DFT results

According to GGA-PBE, the (100) surface of ZnTeO4 in Pnma (14.6 Å film) has a surface energy of 1.02 J/m2.

According to GGA-PBE, the (010) surface plane of orthorhombic nickel germanide in Pnma (3.5 Å thick film) has a surface energy of 1.16 J/m2.

According to GGA-PBE, the (110) surface of CoPtPdNi in P4mm (3.8 Å film) (remark: doubtful: it includes the strain energy of another functional's geometry) has a surface energy of 2.13 J/m2.

At the PET-OMAD-S (machine-learned potential) level, the (110) surface plane of Cd3Se2Te in Cmc21 (8.7 Å thick film) shows a surface energy of 0.26 J/m2.

At the MACE-MPA-0 (machine-learned potential) level, the (010) surface plane of ordered Hf0.5Ti0.5O2 in Pc (4.9 Å thick film) shows a surface energy of 0.65 J/m2.

According to GGA-PBEsol, the (10-10) surface plane of ordered Mg0.5Zn0.5Se in R-3m (6.6 Å thick film) has a surface energy of 0.52 J/m2.

At the GGA-PBE level, the (11-20) surface of Zn5S2Se2Te in R3m (8.1 Å film) shows a surface energy of 0.23 J/m2.

At the GGA-PBEsol level, the (11-20) surface plane of η-Hf3N2 in R-3m (6.4 Å thick film) shows a surface energy of 2.70 J/m2.

At the MEAM (force field) level, the (100) surface plane of Pt2Mo-type Ni2V in Immm (3.7 Å thick film) shows a surface energy of 2.38 J/m2.

At the GGA-PBEsol level, the (10-10) surface plane of ReMo in R-3m (4.8 Å thick film) (remark: doubtful: it includes the strain energy of another functional's geometry) shows a surface energy of 3.29 J/m2.

At the PET-MAD-S 1.6 (machine-learned potential) level, the (100) surface plane of CuAl2 in C2/m (15.9 Å thick film) shows a surface energy of 1.29 J/m2.

At the PBEsol+U level, the (100) surface of GeTiO4 in Cmmm (13.0 Å film) (remark: doubtful: it includes the strain energy of another functional's geometry) shows a surface energy of 0.74 J/m2.

According to GGA-PBEsol, the (100) surface plane of Cu2ThSi2 in I4/mmm (4.1 Å thick film) has a surface energy of 1.83 J/m2.

At the r²SCAN level, the (10-11) surface plane of AlAg in R-3m (7.7 Å thick film) (remark: doubtful: it includes the strain energy of another functional's geometry) shows a surface energy of 0.92 J/m2.

According to PBE+D3, the (100) surface plane of beta-gallium oxide (6.0 Å thick film) (remark: doubtful: it includes the strain energy of another functional's geometry) has a surface energy of 0.64 J/m2.

According to GGA-PBEsol, the (100) surface plane of NiPtLaSi2 in I4mm (8.3 Å thick film) has a surface energy of 1.48 J/m2.

At the r²SCAN level, the (11-20) surface plane of Si2CGe in R3m (6.8 Å thick film) (remark: doubtful: it includes the strain energy of another functional's geometry) shows a surface energy of 0.61 J/m2.

At the GGA-PBEsol level, the (100) surface plane of polar orthorhombic zirconia (10.5 Å thick film) (remark: doubtful: the cells may differ in a second way, such as a distortion that only some of them made, so their differences needn't come from the stated change) shows a surface energy of 1.41 J/m2. In experiments on ZrO2 (amorphous), the mean surface energy is 0.7 J/m² (surface enthalpy, derived from calorimetric data).

According to SevenNet-0 (machine-learned potential), the (11-20) surface plane of delafossite CoPtO2 (8.4 Å thick film) has a surface energy of 0.55 J/m2.

At the LDA level, the (11-20) surface plane of wurtzite cadmium sulfide in P63mc (8.3 Å thick film) (remark: doubtful: it includes the strain energy of another functional's geometry) shows a surface energy of 0.48 J/m2.

At the GGA-PBEsol level, the (100) surface plane of FeTeSe in Pmn21 (7.4 Å thick film) (remark: doubtful) shows a surface energy of 1.20 J/m2.

At the EAM (force field) level, the (110) surface plane of CuFe in P4/mmm (8.7 Å thick film) shows a surface energy of 1.53 J/m2.

According to MACE-MPA-0 (machine-learned potential), the (101) surface of SrNi2As2 in I4/mmm (11.6 Å film) has a surface energy of 0.66 J/m2.

At the GGA-PBE level, the (010) surface plane of ordered NbW0.5Mo0.5 in Cmm2 (9.2 Å thick film) shows a surface energy of 2.58 J/m2.

At the SevenNet-l3i5 (machine-learned potential) level, the (110) surface plane of zinc-blende aluminum nitride (9.3 Å thick film) shows a surface energy of 2.25 J/m2.

At the GGA-PBE level, the (100) surface plane of NiFeB2 in Pmn21 (9.2 Å thick film) (remark: doubtful) shows a surface energy of 2.98 J/m2.

According to PET-OMAD-S+D3(BJ) (machine-learned potential), the (11-20) surface plane of ordered GaAs0.5Sb0.5 in P3m1 (4.2 Å thick film) has a surface energy of 0.70 J/m2.

According to RPBE, the (110) surface of ZnTe in F-43m (4.3 Å film) (remark: doubtful: it includes the strain energy of another functional's geometry) has a surface energy of 0.15 J/m2. When it is measured, the surface energy is 0.56 J/m² ((110) face, fracture energy, fracture experiments).

At the PET-OMAD-S (machine-learned potential) level, the (11-20) surface of ScNbC2 in R-3m (9.5 Å film) shows a surface energy of 3.07 J/m2.

According to PBE+D3(BJ), the (11-20) surface of In3PAs2 in P3m1 (6.5 Å film) (remark: doubtful: it includes the strain energy of another functional's geometry) has a surface energy of 0.75 J/m2.

According to GGA-PBE, the (100) surface plane of ordered Zr0.5Ti0.5Si in Pmn21 (7.5 Å thick film) has a surface energy of 1.83 J/m2.

According to GGA-PBE, the (110) surface plane of Mo5As4 in I4/m (13.5 Å thick film) (remark: doubtful: it includes the strain energy of another functional's geometry) has a surface energy of 0.95 J/m2.